Computed values

Task: estimate the HSE06 result for an O vacancy near the interface of amorphous HfO2 on amorphous Al2O3 (0.9 Å into the amorphous HfO2 from interface 1, at a site bonded to 1 Al + 2 Hf) (remark: one site in one model; a metastable level; a nearby site is lower; a lower state of another sort isn't counted; this method missed its lab check; includes rebonding).
Answer: Franck–Condon (vertical) transition level from charge +1 to 0, above E_v of a-HfO2 4.54 eV, reorganisation energy released in charge state 0 after vertical charge transition from +1 1.39 eV, Franck–Condon (vertical) transition level from charge 0 to +1, above E_v of a-HfO2 1.75 eV, reorganisation energy released in charge state +1 after vertical charge transition from 0 1.40 eV and 1D configuration coordinate offset ΔQ, charge states +1/0 3.7 amu^½ Å